Simulation summary

TaZr3Mo3Al (R3) by PET-OMAD-S (machine-learned potential) => V/N 18 A^3/atom
trigonal K3ClBr2 (P-3m1, no. 164), at 0.5 GPa by MS2 => V/N 34 A^3/atom
orthorhombic Ca2MnO3 (calcium manganese oxide) (Immm, no. 71) by HSE06 => V/N 13 A^3/atom
orthorhombic PbMgSnTe3 (lead magnesium tin telluride) (Imm2, no. 44) by AM05 => V/N 31 A^3/atom
hexagonal Ti6CuTe2 (titanium copper telluride) (P-62m, no. 189) by PET-OMAD-S (machine-learned potential) => V/N 17 A^3/atom
NbSn2S2Se4 (P3m1) by r²SCAN+rVV10 => V/N 24 A^3/atom
cubic Hf4Ir4BiSb3 (hafnium iridium bismuth antimonide) (P-43m, no. 215) by r2SCAN => V/N 21 A^3/atom
orthorhombic ordered Hf0.25Ti0.75 (Cmcm, no. 63) by r2SCAN => V/N 19 A^3/atom
tetragonal BaYF5 (barium yttrium fluoride) (P4/mmm, no. 123), -0.75% equibiaxial strain in (001) by BLYP => V/N 15 A^3/atom
tetragonal CoCu2SiSe4 (I-42m, no. 121) by r²SCAN+rVV10 (remark: not the ground state) => V/N 20 A^3/atom
tetragonal TiAu2Zn intermetallic (P4/mmm, no. 123) by r2SCAN => V/N 16 A^3/atom
rhombohedral ordered Sn0.125Ge0.625Si0.25 (R3m, no. 160) by optB88-vdW => V/N 25 A^3/atom
δ-Pd2Al3 by HISS => V/N 16 A^3/atom
rhombohedral aluminum monoxycarbide (R-3m, no. 166), +1.5% equibiaxial strain in (10-10) by PBEsol => V/N 10 A^3/atom
orthorhombic MgRuIn intermetallic (Pmmm, no. 47) by PET-OMat-S (machine-learned potential) => V/N 21 A^3/atom
monoclinic PbMgSSe (C2/m, no. 12) by r2SCAN => V/N 23 A^3/atom